ThCr2Si2-type Ir₂Si₂Y, (001) facet; learned potential, on a structure that it relaxed and DFT didn't; adsorption energy of O by a learned potential, on a structure that it relaxed and DFT didn't: -1.99 eV; adsorption energy of OH by a learned potential, on a structure that it relaxed and DFT didn't: -1.64 eV; adsorption energy of O less that of OH by a learned potential, on a structure that it relaxed and DFT didn't: -0.35 eV